With HSE06, we obtain for the point defect La_Ba in Ba2Pt4Ga3Sb (barium platinum gallium antimonide) in C222, No. 21 (1/6 substitution) a density of states within about 0.4 eV of the Fermi level of 0.312 states/eV per atom.
With r²SCAN, we obtain for Sn substituting for Pb in Ti6Pb2O in P-3m1 (1 in 6) a density of states within about 0.4 eV of the Fermi level of 0.931 states/eV per atom.